## Ca2Ga4InZn3 (P-4m2), neutral vacancy on the calcium sublattice (V_Ca), pure-element reservoirs, 30-atom supercell
DFT (r2SCAN) results
formation enthalpy: 3.0 eV

## Fe2O6ScSn (R3), neutral iron antisite on the scandium site (Fe_Sc), pure-element reservoirs, 40-atom supercell
DFT (PBEsol) results
formation enthalpy: 5.6 eV

## Ba2GaGePt6 (R-3m), neutral vacancy on the barium sublattice (V_Ba), pure-element reservoirs, 30-atom supercell
r²SCAN+D3(BJ)-ATM results
formation enthalpy: 4.4 eV

## CGaTi2 (R-3m), neutral vacancy on the gallium sublattice (V_Ga), pure-element reservoirs, 64-atom supercell
r²SCAN+SOC results
formation enthalpy: 2.2 eV

## Ga5InP6 (P-4m2), neutral gallium antisite on the phosphorus site (Ga_P) (site 2 of 3), pure-element reservoirs, 24-atom supercell
WC results
remark: doubtful: it includes the strain energy of another functional's geometry
formation enthalpy: 2.0 eV

## GeSe4Sr3 (Pmn21), neutral oxygen interstitial (O_i), pure-element reservoirs, 32-atom supercell
DFT (PBEsol) results
formation enthalpy: -1.3 eV

## Ca2PtNiN (P4/mmm), neutral Ca-on-Pt antisite, 30-atom cell, from the pure elements
PET-OMat-S (machine-learned potential) results
formation enthalpy: 2.2 eV

## SSeZn2 (Pm), neutral selenium antisite on the sulfur site (Se_S) (site 3 of 4), pure-element reservoirs, 32-atom supercell
hybrid DFT (HSE06) results
formation enthalpy: 0.2 eV